Calculated properties

LaCu2Ga2 in P4/nmm; r²SCAN; ρ<sub>calc</sub>: 7.36 g/cm^3; energy above the lowest-energy combination of other phases: 14 meV atom⁻¹; cohesive energy: 3.96 eV atom⁻¹; N(E<sub>F</sub>): 0.57 per eV per atom
monoclinic strontium copper antimonide Sr<sub>3</sub>Cu<sub>4</sub>Sb<sub>4</sub> in C2/m; r²SCAN; E<sub>form</sub>: -0.6 eV atom⁻¹